First-principles data

tetragonal ScNiIn₅ (P4/mmm) / r2SCAN meta-GGA / plasma frequency 5.13 eV / rms Fermi velocity 7.04 ×10⁵ m/s / resistivity times mean free path 13.9 ×10⁻¹⁶ Ω m² / lowest plasma frequency 3.93 eV / highest plasma frequency 5.64 eV / resistivity times mean free path along best axis 11.8 ×10⁻¹⁶ Ω m²
L10 MnPd (P4/mmm) / r2SCAN meta-GGA / plasma frequency 2.79 eV / rms Fermi velocity 6.17 ×10⁵ m/s / resistivity times mean free path 41.3 ×10⁻¹⁶ Ω m² / lowest plasma frequency 2.54 eV / highest plasma frequency 2.90 eV / resistivity times mean free path along best axis 37.9 ×10⁻¹⁶ Ω m²
monoclinic ScCoGa (C2/m) / r2SCAN meta-GGA / plasma frequency 3.01 eV / rms Fermi velocity 3.50 ×10⁵ m/s / resistivity times mean free path 20.7 ×10⁻¹⁶ Ω m² / lowest plasma frequency 1.72 eV / highest plasma frequency 4.14 eV / resistivity times mean free path along best axis 12.1 ×10⁻¹⁶ Ω m²
Ru2NbIn (Fm-3m) / r2SCAN meta-GGA / plasma frequency 1.01 eV / rms Fermi velocity 3.85 ×10⁵ m/s / resistivity times mean free path 193 ×10⁻¹⁶ Ω m²
rhombohedral Sr₂Pd₁₅Bi₂ (R3̄m) / r2SCAN meta-GGA / plasma frequency 2.13 eV / rms Fermi velocity 1.80 ×10⁵ m/s / resistivity times mean free path 22.7 ×10⁻¹⁶ Ω m² / lowest plasma frequency 2.04 eV / highest plasma frequency 2.31 eV / resistivity times mean free path along best axis 20.4 ×10⁻¹⁶ Ω m²
tetragonal Ca₂PtAu₃Sn₄ (P4̄m2) / r2SCAN meta-GGA / plasma frequency 5.31 eV / rms Fermi velocity 7.84 ×10⁵ m/s / resistivity times mean free path 14.1 ×10⁻¹⁶ Ω m² / lowest plasma frequency 4.56 eV / highest plasma frequency 5.64 eV / resistivity times mean free path along best axis 12.3 ×10⁻¹⁶ Ω m²
trigonal Y₃Pd₂Zn (P3̄m1) / r2SCAN meta-GGA / plasma frequency 4.19 eV / rms Fermi velocity 4.97 ×10⁵ m/s / resistivity times mean free path 14.9 ×10⁻¹⁶ Ω m² / lowest plasma frequency 3.80 eV / highest plasma frequency 4.37 eV / resistivity times mean free path along best axis 13.7 ×10⁻¹⁶ Ω m²
orthorhombic EuSi (Cmcm) / r2SCAN meta-GGA / plasma frequency 2.38 eV / rms Fermi velocity 2.67 ×10⁵ m/s / resistivity times mean free path 26.9 ×10⁻¹⁶ Ω m² / lowest plasma frequency 1.71 eV / highest plasma frequency 3.07 eV / resistivity times mean free path along best axis 17.1 ×10⁻¹⁶ Ω m²
NpIr2 (Fd-3m) / r2SCAN meta-GGA / plasma frequency 3.60 eV / rms Fermi velocity 2.76 ×10⁵ m/s / resistivity times mean free path 11.5 ×10⁻¹⁶ Ω m² / spin polarisation of current 5 %
tetragonal Ca₂Rh₅AgSi₂ (P4/mbm) / r2SCAN meta-GGA / plasma frequency 3.92 eV / rms Fermi velocity 4.52 ×10⁵ m/s / resistivity times mean free path 15.6 ×10⁻¹⁶ Ω m² / lowest plasma frequency 2.85 eV / highest plasma frequency 5.45 eV / resistivity times mean free path along best axis 8.49 ×10⁻¹⁶ Ω m²
orthorhombic VPdB (Cmcm) / r2SCAN meta-GGA / plasma frequency 5.05 eV / rms Fermi velocity 3.97 ×10⁵ m/s / resistivity times mean free path 8.67 ×10⁻¹⁶ Ω m² / lowest plasma frequency 2.74 eV / highest plasma frequency 5.91 eV / resistivity times mean free path along best axis 6.28 ×10⁻¹⁶ Ω m²
tetragonal Ni₂AuIn (P4/mmm) / r2SCAN meta-GGA / plasma frequency 3.61 eV / rms Fermi velocity 5.52 ×10⁵ m/s / resistivity times mean free path 21.8 ×10⁻¹⁶ Ω m² / lowest plasma frequency 3.24 eV / highest plasma frequency 4.27 eV / resistivity times mean free path along best axis 17.1 ×10⁻¹⁶ Ω m²
ScTaFeRu (F-43m) / r2SCAN meta-GGA / plasma frequency 2.09 eV / rms Fermi velocity 3.15 ×10⁵ m/s / resistivity times mean free path 39.9 ×10⁻¹⁶ Ω m²
rhombohedral Sc₄CoIr₂ (R3̄m) / r2SCAN meta-GGA / plasma frequency 2.53 eV / rms Fermi velocity 2.90 ×10⁵ m/s / resistivity times mean free path 24.7 ×10⁻¹⁶ Ω m² / lowest plasma frequency 2.52 eV / highest plasma frequency 2.54 eV / resistivity times mean free path along best axis 23.9 ×10⁻¹⁶ Ω m²
Pt3Cu2Zn (P-3m1) / r2SCAN meta-GGA / plasma frequency 5.36 eV / rms Fermi velocity 7.23 ×10⁵ m/s / resistivity times mean free path 13.8 ×10⁻¹⁶ Ω m² / lowest plasma frequency 5.35 eV / highest plasma frequency 5.40 eV / resistivity times mean free path along best axis 13.8 ×10⁻¹⁶ Ω m²
rhombohedral LaIrPd₂Al₄ (R3̄m) / r2SCAN meta-GGA / plasma frequency 4.12 eV / rms Fermi velocity 5.61 ×10⁵ m/s / resistivity times mean free path 16.9 ×10⁻¹⁶ Ω m² / lowest plasma frequency 2.97 eV / highest plasma frequency 4.59 eV / resistivity times mean free path along best axis 14.4 ×10⁻¹⁶ Ω m²